HSE gives Na<sub>7</sub>Lu<sub>8</sub>AgS<sub>16</sub> (space group R-3m) (NM calculation) an average volume per atom of 22 Å3/atom.
r²SCAN+rVV10 gives LaGeBr (space group P-3m1) an average volume per atom of 29 Å3/atom.
r²SCAN+rVV10 gives LaOs<sub>2</sub>B<sub>2</sub> (space group Fddd) an average volume per atom of 15 Å3/atom.
r²SCAN predicts that LaMg<sub>2</sub>Si<sub>2</sub> (space group P4/mmm) has an average volume per atom of 22 Å3/atom.